DFT results

We ran SevenNet-0 (machine-learned potential) on ZnIn4P4S (R3m) and found that its stiffness matrix element C44 is 24.03 GPa, its isotropic Poisson ratio (VRH) is 0.292, its v_L (polycrystal) is 4.512 km/s, its polycrystalline shear wave velocity is 2.446 km/s and its Θ_D (elastic) is 276.2 K.